Calculated properties

[diffusion Monte Carlo on cohesion (with LDA's fixed nodes)] rhombohedral strontium nitride iodide (R3̄m): diffusion Monte Carlo cohesive energy = 3.73 eV atom⁻¹
[diffusion Monte Carlo on cohesion (with LDA's fixed nodes)] hexagonal Ca₃(BO₃)P (P6₃/mmc): diffusion Monte Carlo cohesive energy = 5.49 eV atom⁻¹
[diffusion Monte Carlo on cohesion (with LDA's fixed nodes)] hexagonal boron nitride (P6₃/mmc): diffusion Monte Carlo cohesive energy = 6.82 eV atom⁻¹ [lab value: cohesive energy = 6.6 eV per atom (hexagonal)]
[diffusion Monte Carlo on cohesion (with LDA's fixed nodes)] orthorhombic rubidium pentafluoroantimonate (Cmcm): diffusion Monte Carlo cohesive energy = 3.88 eV atom⁻¹
[diffusion Monte Carlo on cohesion (with LDA's fixed nodes)] cubic Mg₃SbN (Pm3̄m): diffusion Monte Carlo cohesive energy = 3.12 eV atom⁻¹
[diffusion Monte Carlo on cohesion (with LDA's fixed nodes)] rhombohedral MgSb₂Te₄ (R3̄m): diffusion Monte Carlo cohesive energy = 2.777 eV atom⁻¹
[diffusion Monte Carlo on cohesion (with LDA's fixed nodes)] Rb2B12H12 (Fm-3): diffusion Monte Carlo cohesive energy = 4.36 eV atom⁻¹
[diffusion Monte Carlo on cohesion (with LDA's fixed nodes)] LiNO3 (R-3c): diffusion Monte Carlo cohesive energy = 3.79 eV atom⁻¹
[diffusion Monte Carlo on cohesion (with LDA's fixed nodes)] tetragonal Sr₅B₄SeO₁₄ (P4/mnc): diffusion Monte Carlo cohesive energy = 5.75 eV atom⁻¹
[diffusion Monte Carlo on cohesion (with LDA's fixed nodes)] YF3 (Pm-3m): diffusion Monte Carlo cohesive energy = 6.20 eV atom⁻¹ [lab value: YF3 (Pnma): cohesive energy = 6.14 eV per atom (heats of formation)]
[diffusion Monte Carlo on cohesion (with LDA's fixed nodes)] rock salt calcium telluride (Fm3̄m): diffusion Monte Carlo cohesive energy = 4.06 eV atom⁻¹ [lab value: cohesive energy = 662 kJ/mol, or 3.43 eV per atom (heats of formation)]
[diffusion Monte Carlo on cohesion (with LDA's fixed nodes)] hexagonal Ba₅Y₂Al₂ZrO₁₃ (P6₃/mmc): diffusion Monte Carlo cohesive energy = 6.37 eV atom⁻¹
[diffusion Monte Carlo on cohesion (with LDA's fixed nodes)] cubic Rb₂LiSbCl₆ (Fm3̄m): diffusion Monte Carlo cohesive energy = 3.09 eV atom⁻¹
[diffusion Monte Carlo on cohesion (with LDA's fixed nodes)] ZrNF (P21/c): diffusion Monte Carlo cohesive energy = 6.70 eV atom⁻¹
[diffusion Monte Carlo on cohesion (with LDA's fixed nodes)] cubic lithium oxide (Fm3̄m): diffusion Monte Carlo cohesive energy = 4.03 eV atom⁻¹ [lab value: cohesive energy = 275.99 kcal/mol (single crystal, 0 K)]
[diffusion Monte Carlo on cohesion (with LDA's fixed nodes)] RbAlF4 (P4/mbm): diffusion Monte Carlo cohesive energy = 5.03 eV atom⁻¹
[diffusion Monte Carlo on cohesion (with LDA's fixed nodes)] triclinic AlSb₂Se₂Cl₄ (P1̄): diffusion Monte Carlo cohesive energy = 3.22 eV atom⁻¹
[diffusion Monte Carlo on cohesion (with LDA's fixed nodes)] orthorhombic KSrP (Pnma): diffusion Monte Carlo cohesive energy = 2.85 eV atom⁻¹
[diffusion Monte Carlo on cohesion (with LDA's fixed nodes)] cubic strontium chloride: diffusion Monte Carlo cohesive energy = 4.34 eV atom⁻¹ [lab value: cohesive energy = 4.375 eV per atom (298 K)]
[diffusion Monte Carlo on cohesion (with LDA's fixed nodes)] SiAs4S8 (F-43m): diffusion Monte Carlo cohesive energy = 3.18 eV atom⁻¹
[diffusion Monte Carlo on cohesion (with LDA's fixed nodes)] zinc-blende AlAs (F-43m): diffusion Monte Carlo cohesive energy = 3.83 eV atom⁻¹ [lab value: cohesive energy = 774 kJ/mol (zincblende, 298 K, atomization enthalpy from thermochemical data)]
[diffusion Monte Carlo on cohesion (with LDA's fixed nodes)] Rb3BP2 (C2/c): diffusion Monte Carlo cohesive energy = 3.08 eV atom⁻¹
[diffusion Monte Carlo on cohesion (with LDA's fixed nodes)] orthorhombic SrP₂ (Pna2₁): diffusion Monte Carlo cohesive energy = 3.57 eV atom⁻¹
[diffusion Monte Carlo on cohesion (with LDA's fixed nodes)] CaMg2(PO4)2 (P-3): diffusion Monte Carlo cohesive energy = 5.61 eV atom⁻¹
[diffusion Monte Carlo on cohesion (with LDA's fixed nodes)] NaC2H3N4·2H2O (Pnma): diffusion Monte Carlo cohesive energy = 4.08 eV atom⁻¹
[diffusion Monte Carlo on cohesion (with LDA's fixed nodes)] orthorhombic ScAlSe₃ (Ama2): diffusion Monte Carlo cohesive energy = 4.49 eV atom⁻¹
[diffusion Monte Carlo on cohesion (with LDA's fixed nodes)] Al2GeSe (I-42d): diffusion Monte Carlo cohesive energy = 3.80 eV atom⁻¹
[diffusion Monte Carlo on cohesion (with LDA's fixed nodes)] trigonal SbTeBr (P3m1): diffusion Monte Carlo cohesive energy = 2.503 eV atom⁻¹
[diffusion Monte Carlo on cohesion (with LDA's fixed nodes)] trigonal Sr₃P₆O₆N₈ (P3̄): diffusion Monte Carlo cohesive energy = 5.29 eV atom⁻¹
[diffusion Monte Carlo on cohesion (with LDA's fixed nodes)] rock-salt BaS (Fm-3m): diffusion Monte Carlo cohesive energy = 4.89 eV atom⁻¹ [lab value: cohesive energy = 218 kcal/mol, or 4.73 eV per atom]
[diffusion Monte Carlo on cohesion (with LDA's fixed nodes)] monoclinic AsTeBr (C2/m): diffusion Monte Carlo cohesive energy = 2.415 eV atom⁻¹
[diffusion Monte Carlo on cohesion (with LDA's fixed nodes)] InF3 (R-3c): diffusion Monte Carlo cohesive energy = 4.10 eV atom⁻¹ [lab value: cohesive energy = 4.31 eV per atom (heats of formation)]